Calculated properties

gas-phase dissociative ionization e⁻ + SiCl2(SMe2) → SiCl(SMe2) + Cl⁺ + 2 e⁻ by B2GP-PLYP-D3(BJ)//ωB97X-D3(BJ) (remark: not checked against measurements) → thermochemical threshold at 0 K 17.13 eV
gas-phase ion-pair formation e⁻ + InMe(AsH3) → InMe⁻ + AsH3⁺ + e⁻ by CCSD(T)//ωB97X-D3(BJ) (remark: not checked against measurements) → thermochemical threshold at 0 K 9.64 eV
the gas-phase ion-pair formation e⁻ + ZrH3Cl → ZrH2Cl⁺ + H⁻ + e⁻ by PBE0-D3(BJ)//ωB97X-D3(BJ) (remark: not checked against measurements) → thermochemical threshold at 0 K 9.82 eV
ZrH2 + H⁺ + 2e⁻ channel in the electron ionization of gas-phase ZrH3 by PBE0-D3(BJ)//ωB97X-D3(BJ) (remark: not checked against measurements) → thermochemical threshold at 0 K 16.58 eV
gas-phase ion-pair formation e⁻ + SnEt2Cl → SnEtCl⁻ + C2H5⁺ + e⁻ by r²SCAN-D4//ωB97X-D3(BJ) (remark: not checked against measurements) → thermochemical threshold at 0 K 8.13 eV
gas-phase dissociative ionization e⁻ + InH(NEtMe) → InH + NEtMe⁺ (rearranged) + 2 e⁻ by ωB97M-V//ωB97X-D3(BJ) (remark: not checked against measurements) → thermochemical threshold at 0 K 6.24 eV
gas-phase dissociative electron attachment e⁻ + Se(OH)(OEt) → Se(OEt)⁻ + OH by ωB97M-V//ωB97X-D3(BJ) (remark: not checked against measurements) → thermochemical threshold at 0 K 1.02 eV
gas-phase electron-impact dissociative ionization e + SiCl3(SH) → SiCl2(SH)⁺ + Cl + 2e by B2GP-PLYP-D3(BJ)//ωB97X-D3(BJ) (remark: not checked against measurements) → thermochemical threshold at 0 K 11.90 eV
SiCl(NH2) + Cl⁺ + 2e⁻ channel in the electron ionization of gas-phase SiCl2(NH2) by B2GP-PLYP-D3(BJ)//ωB97X-D3(BJ) (remark: not checked against measurements) → thermochemical threshold at 0 K 15.58 eV
reaction Rh(CO)3(g) + e⁻ → Rh(CO)2⁺(g) + CO(g) + 2e⁻ by CCSD(T)//ωB97X-D3(BJ) (remark: not checked against measurements; a ground state's spin is unsure) → thermochemical threshold at 0 K 9.14 eV
gas-phase ion-pair formation e⁻ + SiHMeCl2 → SiHMeCl⁺ + Cl⁻ + e⁻ by PBE0-D3(BJ)//ωB97X-D3(BJ) (remark: not checked against measurements) → thermochemical threshold at 0 K 8.52 eV
the gas-phase dissociative ionization e⁻ + GeCl3(OH) → GeCl2(OH)⁺ + Cl + 2 e⁻ by PBE0-D3(BJ)//ωB97X-D3(BJ) (remark: not checked against measurements) → thermochemical threshold at 0 K 12.09 eV
the gas-phase dissociative ionization e⁻ + TaCl4(SMe) → TaCl4⁺ + SMe + 2 e⁻ by r²SCAN-D4//ωB97X-D3(BJ) (remark: not checked against measurements) → thermochemical threshold at 0 K 9.82 eV
gas-phase dissociative electron attachment e⁻ + SiCpH2 → SiH2⁻ + Cp by PBE0-D3(BJ)//ωB97X-D3(BJ) (remark: not checked against measurements) → thermochemical threshold at 0 K 0.98 eV
gas-phase dissociative ionization e⁻ + BH2(OtBu) → BH2⁺ + OtBu + 2 e⁻ by PBE0-D3(BJ)//ωB97X-D3(BJ) (remark: not checked against measurements) → thermochemical threshold at 0 K 14.26 eV
gas-phase dissociative ionization e⁻ + W(O)Me2 → W(O)Me⁺ + CH3 + 2 e⁻ by CCSD(T)//ωB97X-D3(BJ) (remark: not checked against measurements; a ground state's spin is unsure) → thermochemical threshold at 0 K 10.70 eV
the gas-phase dissociative ionization e⁻ + RuH(CO)3 → RuH(CO)2⁺ + CO + 2 e⁻ by PBE0-D3(BJ)//ωB97X-D3(BJ) (remark: not checked against measurements) → thermochemical threshold at 0 K 9.16 eV
gas-phase ion-pair formation e⁻ + Mo(CO)2(CNMe) → Mo(CO)2⁺ + CNMe⁻ (as loosely held pieces) + e⁻, CNMe: methyl isocyanide by PBE0-D3(BJ)//ωB97X-D3(BJ) (remark: not checked against measurements) → thermochemical threshold at 0 K 10.02 eV
the gas-phase ion-pair formation e⁻ + AsHBr2 → AsBr2⁺ + H⁻ + e⁻ by r²SCAN-D4//ωB97X-D3(BJ) (remark: not checked against measurements) → thermochemical threshold at 0 K 10.36 eV
the gas-phase dissociative ionization e⁻ + InCpMe2 → InCpMe + CH3⁺ + 2 e⁻ by PBE0-D3(BJ)//ωB97X-D3(BJ) (remark: not checked against measurements) → thermochemical threshold at 0 K 12.42 eV
Ag(PH3) + Cl⁺ + 2e⁻ channel in the electron ionization of gas-phase AgCl(PH3) by CCSD(T)//ωB97X-D3(BJ) (remark: not checked against measurements) → thermochemical threshold at 0 K 17.21 eV
the gas-phase ion-pair formation e⁻ + MoMeF3 → MoMeF2⁺ + F⁻ + e⁻ by B2GP-PLYP-D3(BJ)//ωB97X-D3(BJ) (remark: not checked against measurements) → thermochemical threshold at 0 K 10.16 eV
gas-phase dissociative electron attachment e⁻ + C5Me5 → C9H12 (SMILES CC1=C(C)C(C)=C(C)[C]1) + CH3⁻, parent molecule: pentamethylcyclopentadienyl radical by B2GP-PLYP-D3(BJ)//ωB97X-D3(BJ) (remark: not checked against measurements) → thermochemical threshold at 0 K 4.49 eV
gas-phase dissociative electron attachment e⁻ + BH2Et → BH2⁻ + C2H5 by CCSD(T)//ωB97X-D3(BJ) (remark: not checked against measurements; a ground state's spin is unsure) → thermochemical threshold at 0 K 4.07 eV